Ru$_{C}$ in 4H-carborundum (4H polytype, quasi-cubic (k) C site, neutral, 1e20 defects/cm³, averaged over directions) was studied in PBEsol (partly with r2SCAN force constants) + T-matrix and Boltzmann transport (remark: the same calculation in r2SCAN missed its lab check; from a small supercell, whose images affect the defect strongly), where its lattice thermal conductivity κ$_{L}$ at room temperature in the mass-only approximation for defect scattering equals 160 W m⁻¹ K⁻¹ and its κ$_{lat}$ at room temperature with the defect modeled as a pure force-constant perturbation equals 206 W m⁻¹ K⁻¹.

Within PBE0-D3(BJ), the gas-phase reaction Li(iPr-fmd) → Li + iPr-fmd (iPr-fmd: N,N'-diisopropylformamidinato) (remark: not checked against measurements) is found to have a ΔH$_{diss}$(298 K) of the bond of 363.5 kJ mol⁻¹ and an entropy change of the reaction at 298 K and 1 bar of 137 J/(mol K).

Within transition-state theory on optB88-vdW//r2SCAN+rVV10, the reaction HfCl4 → HfCl3* + Cl* at a full inhibitor layer of butanethiol (bound by BuSH → C4H9S* + H*; 2.5 per nm²), less one molecule per cell, on clean (100)-oriented TiC surface (1.21 nm² cell, gas at 10 Pa) (remark: not checked against measurements; with estimated vibrations) is found to have an Arrhenius activation energy referenced to the adsorbed state at 250 °C of 1.18 eV, a log10[k(250 °C)/s⁻¹] for the adsorbed precursor state reacting of 1.8, a log10 of the backward rate constant (s⁻¹) at 250 °C of 11.7 and a log10(forward TOF / s⁻¹) at 250 °C, without the back reaction of 1.8.

The B$_{Ge}$–V$_{Si}$ pair in zincblende Si$_{0.5}$Ge$_{0.5}$ (an ordered alloy, net spin 1 μB at charge 0 and 2 μB at charge -1) was studied in hybrid DFT (HSE06) (remark: the spin is unsure; such values missed their lab check), where its structural relaxation energy of the q = 0 state from the atomic positions of the q = -1 state equals 0.13 eV, its Huang-Rhys parameter for charge state 0, from the relaxed geometry of charge state -1 equals 13, its effective vibrational energy ħΩ of the charge 0 state along the 0/-1 configuration coordinate equals 10 meV, its structural relaxation energy of the q = -1 state from the atomic positions of the q = 0 state equals 0.16 eV, its Huang-Rhys parameter for charge state -1, from the relaxed geometry of charge state 0 equals 14 and its effective vibrational energy ħΩ of the charge -1 state along the 0/-1 configuration coordinate equals 11 meV.

Within LAK + Landauer transport, the C40 NbSi2(0001) / 3.3 O atoms per nm² / C40 NbSi2(0001) junction (listed from the bottom up, close-packed rows parallel) (remark: the same calculation in r2SCAN missed its lab check on sharp joins of pure metals; an idealized interface; a lower structure may exist) is found to have an area-normalized resistance of 2.12 fΩ m², a mean electron reflectivity of 41.8 % and a Landauer conductance per unit cross-sectional area of 0.1975 ×10¹⁵ S/m².

Co:HfO$_{2}$ in the non-polar Pbcn phase, with Co on 6.25% of cation sites and compensating V_O on 3.12% of O sites (stress-free, one quasi-random Hf30Co2O62 cell) was studied in HSE06 on r2SCAN+rVV10 geometries (remark: not checked against measurements), where its relative energy with respect to the ferroelectric Pca2_1 phase equals 31.0 meV per formula unit.

Within ωB97M-V/C-PCM//B3LYP-D4, the aqueous cleavage of the Si-Si bond of Si(SiH3)(PH2)(OH)-SiH3 (a cluster model of silicon with phosphorus) by HF2⁻ (3 further explicit waters, etchant at 1 mol/L, associative path) (remark: this method missed its lab check) is found to have a relative Gibbs energy of the pre-reactive complex (25 °C, separated reactants as zero) of 23.4 kJ mol⁻¹, a Gibbs free energy of the first transition state (Si-F bond formation and 2 H transfers) relative to the separated reactants at 25 °C of 49.7 kJ mol⁻¹, a Gibbs energy of the addition intermediate at 25 °C measured from the isolated reactants of 37.6 kJ mol⁻¹, a free energy of the second transition state (Si–Si bond breaking, 3 hydrogen transfers) with respect to the isolated reactants at 25 °C of 73.3 kJ mol⁻¹ and a Gibbs free energy of the product complex relative to the separated reactants at 25 °C of -97.5 kJ mol⁻¹.

the gas-phase dissociation MoO2Cl(NMe2)⁺ → MoO2(NMe2) + Cl⁺ was studied in ωB97M-V//ωB97X-D3(BJ) (remark: not checked against measurements), where its reaction energy for dissociation at 0 K equals 8.16 eV.